DFT results

Formula; Space group; Case; Functional; Remark; Result
cubic NiAl; Pm3̄m; stretched along [211], otherwise unconstrained; DFT-PBEsol; -; "true tensile stress (at 15% tensile strain) 14.9 GPa; true tensile stress (at 17.5% tensile strain) 15.9 GPa; true tensile stress (at 20% tensile strain) 16.3 GPa; true tensile stress (at 22.5% tensile strain) 15.9 GPa"
Ta; Im-3m; in tension along [211], other stresses relaxed; DFT-PBEsol; -; "true tensile stress (at 1% tensile strain) 1.91 GPa; true tensile stress (at 2.5% tensile strain) 4.57 GPa; true tensile stress (at 5% tensile strain) 8.63 GPa; true tensile stress (at 7.5% tensile strain) 11.6 GPa; true tensile stress (at 10% tensile strain) 12.7 GPa; true tensile stress (at 12.5% tensile strain) 14.1 GPa"
trigonal SiO₂; P3₁21; α-quartz structure, uniaxial strain perpendicular to the (112̄0) plane, in-plane lattice parameters fixed; DFT-r2SCAN; -; "true tensile stress (at 1.2% tensile strain) 1.06 GPa; true tensile stress (at 3% tensile strain) 2.69 GPa; true tensile stress (at 6% tensile strain) 5.81 GPa; true tensile stress (at 9% tensile strain) 9.71 GPa; true tensile stress (at 12% tensile strain) 14.5 GPa; true tensile stress (at 15% tensile strain) 20.3 GPa"
cubic RuAl; Pm3̄m; stretched along [221], otherwise unconstrained; DFT-r2SCAN; "run without spin, though a magnetic state lies lower at the highest stress; past the first instability in r2SCAN"; "true tensile stress (at 15% tensile strain) 26.2 GPa; true tensile stress (at 17.5% tensile strain) 27.0 GPa; true tensile stress (at 20% tensile strain) 26.9 GPa; true tensile stress (at 22.5% tensile strain) 26.3 GPa"